{"compound": "CuPt-ordered GaAlAs2", "space_group": "R3m, #160", "method": "PET-OMat-S (machine-learned potential)", "formation energy [eV per atom]": -0.41}
{"compound": "Fe3Co4In", "space_group": "Pmmm", "method": "PBEsol", "formation energy [eV per atom]": 0.06}
{"compound": "Ga2HfMoO8", "space_group": "Cm, #8", "method": "PBEsol", "formation energy [eV per atom]": -2.29}
{"compound": "VSe", "space_group": "P63/mmc, #194", "method": "PBEsol", "formation energy [eV per atom]": -0.50}
{"compound": "PdTe2", "space_group": "Pa-3, #205", "method": "PBEsol", "formation energy [eV per atom]": -0.32, "experiment": "PdTe2 (P-3m1): formation enthalpy -0.2617 eV/atom (298.15 K, solution calorimetry)"}
{"compound": "TiFeSb4", "space_group": "I422, #97", "method": "SevenNet-l3i5 (machine-learned potential)", "formation energy [eV per atom]": -0.11}
{"compound": "Au4N3Cl3", "space_group": "C2, #5", "method": "PBE+D3(BJ)", "remark": "doubtful: it includes the strain energy of another functional's geometry", "formation energy [eV per atom]": 0.78}
{"compound": "VS2", "space_group": "P42/mnm, #136", "method": "PBEsol", "formation energy [eV per atom]": -0.85}
{"compound": "BaSrHf2O6", "space_group": "Cmcm", "method": "MACE-MPA-0+D3(BJ) (machine-learned potential)", "formation energy [eV per atom]": -3.62}
{"compound": "SiGe3N4O2", "space_group": "P1", "method": "SevenNet-l3i5 (machine-learned potential)", "formation energy [eV per atom]": -0.83}
{"compound": "ScGe2SbS5", "space_group": "P3m1, #156", "method": "rVV10", "formation energy [eV per atom]": -0.83}
{"compound": "LiAg3C2O6", "space_group": "P1, #1", "method": "PBE", "remark": "doubtful: it includes the strain energy of another functional's geometry", "formation energy [eV per atom]": -0.99}